Calculated properties

Calculations on the gas-phase insertion MoH2Cp2 + SiH2 → MoH(SiH3)Cp2 with transition-state theory with Eckart tunneling on PW6B95-D3(BJ)//ωB97X-D3(BJ) (remark: the same calculation in ωB97M-V missed its lab check on rates; in ωB97M-V at 300 °C it's limited by collisions, so only an upper bound; overstated, as the saddle lies below the reactants; may be far slower at low pressure) yield a log10 of the rate constant in cm³ molecule⁻¹ s⁻¹ (100 °C, high-pressure limit) of -9.4, a log10 of the rate constant in cm³ molecule⁻¹ s⁻¹ (200 °C, high-pressure limit) of -9.3, a log10 of the rate constant in cm³ molecule⁻¹ s⁻¹ (300 °C, high-pressure limit) of -9.3 and a log10 of the rate constant in cm³ molecule⁻¹ s⁻¹ (400 °C, high-pressure limit) of -9.2. With ωB97M-V//ωB97X-D3(BJ), we obtain for the gas-phase dissociation CoMe(CO)⁺ → CoMe + CO⁺ (remark: not checked against measurements; the double hybrid and the other functionals disagree) a dissociation energy at 0 K of 7.68 eV. Calculations on gaseous SiO(OH)2 (name: dihydroxooxosilicon) with ωB97X-D3(BJ) yield a Hirshfeld charge on the Si atom of 0.66 e, a Hirshfeld charge on the lone O on the central Si of -0.50 e and a Hirshfeld charge on each hydroxo ligand of -0.08 e. Calculations on neutral loss of CH3 on electron ionization of gaseous CH3CF3 (products: CF3⁺ + CH3 + 2 e⁻) (parent molecule: 1,1,1-trifluoroethane) with ωB97M-V//ωB97X-D3(BJ) yield a thermochemical threshold energy at 0 K of 13.34 eV.